First-principles data

1. Fe2Se3O9 (P63/m), neutral native oxygen interstitial, 28-atom cell: BLYP (remark: not the ground state) total magnetization of the cell 20 μ_B, maximum site-projected spin moment 3.918 μ_B
2. β-Si3N4 (P63/m), O substituting for N (site 2 of 2), 4.17% O: HSE06+D3(BJ) (remark: doubtful) total magnetization of the cell 0.249 μ_B, maximum site-projected spin moment 0.010 μ_B
3. HfSSe (P3m1), chlorine-for-sulfur substitution, 1 in 9: PBE+D3(BJ) (remark: doubtful) total magnetization of the cell 0.143 μ_B, maximum site-projected spin moment 0.010 μ_B
4. MgZnO2 (P3m1), antimony-for-magnesium substitution (site 1 of 3), 1 in 9: PBE (remark: doubtful) total magnetization of the cell 0.415 μ_B, maximum site-projected spin moment 0.337 μ_B
5. alpha-CoSO4, hydrogen-for-oxygen substitution (1-fold site), 1 in 24: PBE total magnetization of the cell 17 μ_B, maximum site-projected spin moment 2.381 μ_B
6. CdZn3O4 (P3m1), neutral cadmium vacancy defect, 32-atom cell: PBEsol (remark: doubtful: the moment doesn't fit the electron count, so bands are partly filled on this k-mesh) total magnetization of the cell 1.034 μ_B, maximum site-projected spin moment 0.273 μ_B
7. antifluorite Rb2S (Fm-3m), neutral Rb vacancy, 24-atom cell: BLYP total magnetization of the cell 1 μ_B, maximum site-projected spin moment 0.137 μ_B
8. Hf4SSe7 (P1), bismuth-for-selenium substitution (site 5 of 7), 1 in 14: LDA (remark: doubtful: the moment doesn't fit the electron count, so bands are partly filled on this k-mesh) total magnetization of the cell 0.598 μ_B, maximum site-projected spin moment 0.097 μ_B